First-principles data

We ran r2SCAN+rVV10//rev-vdW-DF2 on MoOCl4 adsorbed on Mo(321) precovered with 7.2 CH3 per nm² (1.11 nm² cell) (remark: the same calculation in rev-vdW-DF2 missed its lab check on clean surfaces; the layer rearranges into a higher form than its reference, and a lower one may exist; it may split as it lands; the search may have missed a lower arrangement of the layer) and found that its change in adsorption energy from the clean surface (positive if weaker) is 3.79 eV. When atomic H adsorbed on Si-terminated CoSi2(111) precovered with 3.4 acac per nm² (1.49 nm² cell, acac: acetylacetonate) is calculated with rev-vdW-DF2 (remark: this method missed its lab check on clean surfaces; the surface itself rearranges; the layer rearranges into a lower form than its reference; the clean surface's cell may differ in width), the change in adsorption energy from the clean surface (positive if weaker) is 0.11 eV. When (CH3)3CNH2(ads) on Ru(0001) at a preadsorbed dmpd coverage of 1.3 nm⁻² (1.59 nm² cell, dmpd: 2,4-dimethylpentadienyl) is calculated with RPBE//rev-vdW-DF2 (remark: the same calculation in rev-vdW-DF2 missed its lab check on clean surfaces; the clean surface's cell may differ in width), the change in adsorption energy from the clean surface (positive if weaker) is 0.26 eV. When NH2NH adsorbed on (111)-oriented iridium after prior adsorption of 1.9 C₅H₅ groups per nm² (A = 1.61 nm²) is calculated with rev-vdW-DF2 (remark: this method missed its lab check on clean surfaces; the layer has a lower arrangement that the search missed; the clean surface's cell may differ in width), the change in adsorption energy from the clean surface (positive if weaker) is 0.45 eV. When SiH2I/N(CH3)2-covered tetragonal WSi2(112) (Si-terminated, 4.0 N(CH3)2/nm²) (A = 1.24 nm²) is calculated with r2SCAN+rVV10//rev-vdW-DF2 (remark: the same calculation in rev-vdW-DF2 missed its lab check on clean surfaces; an adsorbed state may be short-lived), the change in adsorption energy from the clean surface (positive if weaker) is 0.51 eV. When H2O on Rh(111) in the presence of preadsorbed acac (1.9 ligands/nm²) (1.57 nm² cell, acac: acetylacetonate) is calculated with rev-vdW-DF2 (remark: this method missed its lab check on clean surfaces; the clean surface's cell may differ in width), the change in adsorption energy from the clean surface (positive if weaker) is -0.30 eV. We ran rev-vdW-DF2 on Si2H6 on Co/Si-terminated CoSi(100) with preadsorbed acac (2.6 nm⁻²) (1.56 nm² cell, acac: acetylacetonate) (remark: this method missed its lab check on clean surfaces; the surface itself rearranges; the layer rearranges into a higher form than its reference, and a lower one may exist; it may split as it lands; an adsorbed state may be short-lived; the clean surface's cell may differ in width) and found that its change in adsorption energy from the clean surface (positive if weaker) is 1.66 eV.